{"formula": "SnAu3Mg2Sr3", "sg": "Amm2", "xc": "DFT-r2SCAN", "enthalpy of formation [eV atom⁻¹]": -0.68}
{"formula": "GaIr6Fe5", "sg": "Cmmm", "xc": "DFT-r2SCAN", "n(Ga 4p) per atom summed over filled states": 2.6, "Ga 4p-band center vs. EF (occupied states) [eV]": -5.23}
{"formula": "Sn2Zn2La", "sg": "Cmcm", "xc": "DFT-r2SCAN", "CIELAB lightness": 83, "CIE a*": -3, "color parameter b*": 2, "C* value in CIELAB color space": 3}
{"formula": "Ca3NiIn3Sn2", "sg": "P-62m", "xc": "DFT-r2SCAN", "principal EFG component Vzz at the Sn site [×10²¹ V/m²]": -22.3, "Sn quadrupolar asymmetry parameter ηQ": 0.00}